[r²SCAN] am-Ga₂O₃, O atom (bonded to 3 Ga; 2.66 Å from the defect) at an O vacancy (charge 0; the missing O was bonded to 4 Ga; nearest metals Ga at 1.5 Å, Ga at 1.8 Å, Ga at 2.3 Å, Ga at 2.3 Å and Ga at 3.4 Å) (remark: such values missed their lab check; a learned potential made the glass): ¹⁷O quadrupolar coupling constant C_Q = -4.06 MHz, asymmetry parameter of the nuclear quadrupole interaction = 0.86
[scalar-relativistic PBE0] isolated Mg⁰–V⁰ atom pair, ΔE = E_pair − ΣE_atom, lowest electronic state identified (remark: not checked against measurements): interaction energy at a separation of 1.6 Å = 6.538 eV, interaction energy at a separation of 1.8 Å = 3.350 eV, interaction energy at a separation of 2 Å = 1.585 eV, interaction energy at a separation of 2.2 Å = 0.472 eV, interaction energy at a separation of 2.4 Å = -0.111 eV, interaction energy at a separation of 2.6 Å = -0.379 eV
[optB88-vdW//rev-vdW-DF2] loss of one H atom from adsorbed SiH₃ to the W(110) surface, leaving SiH₂* and H* (remark: the same calculation in rev-vdW-DF2 missed its lab check): Ea from the adsorbed reactant = 0.05 eV
[r2SCAN+rVV10] polar Pca2_1 HfO₂(001) slab between the (111) faces of two gold electrodes shorted together, 8 cation planes thick, fcc Au strained to fit the film, abrupt single-domain model, polarization counted from cubic fluorite, at the interface that the polarization points toward (remark: not checked against measurements; an electrode reconstructed; the film reconstructed here): number of contacts per unit area between film Hf and electrode Au atoms = 22.9 per nm², minimum distance between Hf in the film and Au in the electrode = 2.83 Å, average contact length d_avg from hafnium in the film to gold in the electrode = 3.27 Å